DFT results

1. a-InGaZnO (In:Ga:Zn = 1:3:2) with one O atom replaced by N, at an O site originally bonded to Ga at 1.86 Å, Ga at 1.89 Å, In at 2.19 Å: HSE06 hybrid DFT (remark: a learned potential made the glass; not checked against measurements, and a related check on crystals missed; a single hole may be bound too weakly; one site in one model) (−1/0) CTL below the CBM 1.73 eV, (−1/0) CTL above the VBM 1.08 eV
2. dicobalt hexacarbonyl tert-butylacetylene adsorbed on amorphous InGaZnO4 with 6.9 OH per nm², coverage 0.43 per nm², intact: ωB97M-V//r2SCAN+rVV10 (remark: not checked against measurements; one small patch, and a learned potential made the glass; the surface is metastable, as it has a lower form) adsorbate binding energy E$_{b}$ (more negative = stronger binding) -1.02 eV
3. a-Al$_{2}$O$_{3}$ with a surface OH coverage of 7.2 per nm², reaction [C6H6N]* + Mo(NtBu)2(NMe2)2 → NMe2* + [C6H6N]Mo(NtBu)2(NMe2) (Mo(NtBu)2(NMe2)2 = bis(tert-butylimido)bis(dimethylamido)molybdenum) at a full inhibitor layer of aniline (bound by aniline + OH* → C6H6N* + H2O; 4.5 per nm²), 1.11 nm² cell: HSE06-D3(BJ)//r2SCAN+rVV10 (remark: not checked against measurements; a surface atom is drawn up, over an unknown barrier; one patch of a glass that a learned potential made; the slab has a lower form) overall reaction energy, separated reactants to separated products 3.60 eV
4. Ge(001)-(2×1), bare except at the reaction site, reaction SiH2* → SiH* + H* (decomposition of an adsorbed fragment; the group's H moves to a surface Ge atom that is bonded to its site) bridging neighbouring atoms of two dimers in one row (Ge and Ge), 2.56 nm² cell: rev-vdW-DF2//r2SCAN+rVV10 (remark: not checked against measurements) reaction energy, E(products) − E(reactants) 0.41 eV, reaction energy to the product, at the best site found -0.13 eV
5. Ir(111)-(2×2) with 0.25 ML of O in fcc sites, Br atom (bonded to Br, and to Ir of the surface) of intact adsorbed Br2, coverage 0.98 per nm²: RPBE ΔSCF on r2SCAN+rVV10 geometries (remark: at best metastable, as a reacted form is lower) Br 3d5/2 core-level binding energy (CLBE, Fermi-level reference, aligned to one measured peak) 68.91 eV
6. fluorinated monoclinic HfO2(001), with 7.6 bridging F per nm², recoil ejection of F from the surface, kick along the outward normal to the F atom, which has 2 F-Hf bonds to the surface and is outermost, 1.06 nm² cell at 0 K, one trajectory after a recoil of 8.735 eV: r2SCAN molecular dynamics (remark: the fragment may still share charge with the slab where its flight was stopped) F rise (t = 55.83 fs) 3.56 Å
7. amorphous indium gallium zinc oxide with an atomic ratio of In:Ga:Zn = 2:1:1, In atom (bonded to 5 O; 3.29 Å from the defect) at an O vacancy holding two H (charge +2; as one H on metal and a hydroxyl; the missing O was bonded to 3 In and 1 Zn; nearest metals Zn at 1.8 Å, In at 2.1 Å, In at 2.4 Å, In at 2.4 Å and Ga at 3.8 Å): r2SCAN meta-GGA (remark: not checked against measurements; a learned potential made the glass; without the cell's charged background, about 0.2 eV higher per unit of positive charge; with the core hole its sign may differ) initial-state chemical shift of the In 1s binding energy from its mean in the defect-free film 0.43 eV, initial-state In 1s core-level binding energy shift relative to the same atom in the defect-free structure 0.13 eV
8. tetragonal Os$_{2}$Al$_{3}$ (I4/mmm), N at an interstitial site (N$_\text{i}$): r2SCAN + defect scattering theory (remark: not checked against measurements) orientationally averaged specific residual resistivity (dilute limit) 51.7 μΩ cm per at.%, Δρ$_{0}$,a/c in the dilute limit 19.9 μΩ cm per at.%, Δρ$_{0}$,c per at.% in the dilute limit 115 μΩ cm per at.%
9. acetone adsorbed on amorphous SiO2 with 4.1 OH per nm², coverage 0.69 per nm², intact: ωB97M-V//r2SCAN+rVV10 (remark: the same calculation in r2SCAN+rVV10 missed its lab check; one small patch, and a learned potential made the glass; the surface is metastable, as it has a lower form; at best metastable, as a reacted form is lower in r2SCAN+rVV10) adsorbate binding energy E$_{b}$ (more negative = stronger binding) -1.14 eV
10. a-InGaZnO (In:Ga:Zn = 3:1:1) with one O atom replaced by Cl, at an O site originally bonded to Zn at 2.07 Å, In at 2.12 Å, In at 2.16 Å, In at 2.22 Å, Fermi level at the conduction band minimum, against ½Cl2 and ½O2: r2SCAN meta-GGA (remark: a learned potential made the glass; not checked against measurements; one site in one model) defect formation energy, q = +1 1.86 eV
11. the reaction CH2NH2* → CH2* + NH2* on Si-terminated hexagonal MoSi2(10-11): rev-vdW-DF2 (remark: not checked against measurements; the surface itself rearranges) reaction energy relative to isolated adsorbed species, without coadsorbate interactions -1.13 eV
12. an isolated pair of neutral F and Ca atoms, lowest electronic state found, spin-unrestricted: scalar-relativistic r2SCAN net number of unpaired spins at a separation of 0.4 Å 3, net number of unpaired spins at a separation of 0.45 Å 3, net number of unpaired spins at a separation of 0.5 Å 3, net number of unpaired spins at a separation of 0.7 Å 1, net number of unpaired spins at a separation of 0.8 Å 1, net number of unpaired spins at a separation of 0.9 Å 1